{"compound": "CsSbH2Cl8", "space_group": "P-1", "system": "tungsten substituting for antimony", "method": "r2SCAN+rVV10 with HSE06 band edges", "remark": "further charges may be stable", "number of unpaired electrons in the +1 charge state": 0.00, "number of unpaired electrons in the 0 charge state": 1}
{"compound": "ZnGa2O4", "space_group": "Imma", "system": "N on O's site, site 8i at 0.24 0.25 1.0", "method": "r2SCAN with HSE06 band edges", "number of unpaired electrons in the 0 charge state": 1, "number of unpaired electrons in the -1 charge state": 0.00}
{"compound": "Ag2Ti4O9", "space_group": "C2/m", "system": "cobalt substituting for titanium, Wyckoff position 4i (0.3, 0, 0.61)", "method": "r2SCAN with HSE06 band edges", "number of unpaired electrons in the +1 charge state": 0.00, "number of unpaired electrons in the 0 charge state": 1, "number of unpaired electrons in the -1 charge state": 0.00, "number of unpaired electrons in the -2 charge state": 3}
{"compound": "olivine-type Ca2SiSe4", "system": "selenium-site vacancy, 8d site (0.17, 0.54, 0.26)", "method": "r2SCAN+rVV10 with HSE06 band edges", "remark": "further charges may be stable", "number of unpaired electrons in the +2 charge state": 0.00, "number of unpaired electrons in the +1 charge state": 1, "number of unpaired electrons in the 0 charge state": 0.00}
{"compound": "pyrite-type MgTe2", "space_group": "Pa-3", "system": "Se on Te's site", "method": "r2SCAN+rVV10 with HSE06 band edges", "number of unpaired electrons in the 0 charge state": 0.00, "number of unpaired electrons in the -1 charge state": 1}
{"compound": "Ca2VO4Cl", "space_group": "Pbcm", "system": "Ca vacancy, site 4d at 0.36 0.53 0.25", "method": "r2SCAN with HSE06 band edges", "number of unpaired electrons in the -1 charge state": 1, "number of unpaired electrons in the -2 charge state": 0.00}
{"compound": "SrB2S4", "space_group": "P21/c", "system": "lithium substituting for strontium", "method": "r2SCAN with HSE06 band edges", "remark": "further charges may be stable", "number of unpaired electrons in the 0 charge state": 1, "number of unpaired electrons in the -1 charge state": 0.00}
{"compound": "calcium indium oxide", "space_group": "Fd-3m", "system": "indium self-interstitial", "method": "r2SCAN with HSE06 band edges", "number of unpaired electrons in the +3 charge state": 0.00, "number of unpaired electrons in the +2 charge state": 1, "number of unpaired electrons in the +1 charge state": 0.00}
{"compound": "BaCaMgSbP", "space_group": "Cmc21", "system": "antimony-site vacancy", "method": "r2SCAN+rVV10 with HSE06 band edges", "remark": "further charges may be stable", "number of unpaired electrons in the +2 charge state": 1, "number of unpaired electrons in the +1 charge state": 0.00}
{"compound": "Zn2TaN3", "space_group": "Cmc21", "system": "tantalum-on-zinc antisite", "method": "r2SCAN with HSE06 band edges", "number of unpaired electrons in the +3 charge state": 0.00, "number of unpaired electrons in the +2 charge state": 1, "number of unpaired electrons in the +1 charge state": 0.00, "number of unpaired electrons in the 0 charge state": 1, "number of unpaired electrons in the -1 charge state": 0.00}
{"compound": "ordered Mg0.5Cd0.25Zn0.25Se", "space_group": "I-42m", "system": "cobalt substituting for magnesium", "method": "r2SCAN+rVV10 with HSE06 band edges", "number of unpaired electrons in the +1 charge state": 4, "number of unpaired electrons in the 0 charge state": 3, "number of unpaired electrons in the -1 charge state": 2}
{"compound": "monoclinic lanthanum orthotantalate", "space_group": "P21/c", "system": "lanthanum-site vacancy", "method": "r2SCAN with HSE06 band edges", "remark": "further charges may be stable", "number of unpaired electrons in the +3 charge state": 0.00, "number of unpaired electrons in the +2 charge state": 1, "number of unpaired electrons in the -3 charge state": 0.00}
{"compound": "Sr3BN3", "space_group": "P4/mmm", "system": "N vacancy, site 1c at 0.5 0.5 0", "method": "r2SCAN with HSE06 band edges", "remark": "further charges may be stable", "number of unpaired electrons in the +2 charge state": 1, "number of unpaired electrons in the +1 charge state": 0.00}
{"compound": "melilite-type dibarium magnesium disilicate", "system": "potassium substituting for barium", "method": "r2SCAN with HSE06 band edges", "remark": "further charges may be stable", "number of unpaired electrons in the 0 charge state": 1, "number of unpaired electrons in the -1 charge state": 0.00}
{"compound": "Cs2Sn(NH2)6", "space_group": "P-3", "system": "europium substituting for tin", "method": "r2SCAN+rVV10 with HSE06 band edges", "remark": "further charges may be stable", "number of unpaired electrons in the 0 charge state": 5, "number of unpaired electrons in the -1 charge state": 6, "number of unpaired electrons in the -2 charge state": 7}
{"compound": "CaSnF6", "space_group": "R-3", "system": "antimony substituting for tin", "method": "r2SCAN with HSE06 band edges", "number of unpaired electrons in the +1 charge state": 0.00, "number of unpaired electrons in the 0 charge state": 1, "number of unpaired electrons in the -1 charge state": 0.00}